Compound  Symmetry  System  Theory  Result
MoRu2Ni  P-6m2  under 4.5 GPa  GGA-PBEsol  calculated band gap 0.0 eV
SrAu2AgAl2  C2/m  -  GGA-PBEsol  mean atomic volume 21 Å³ per atom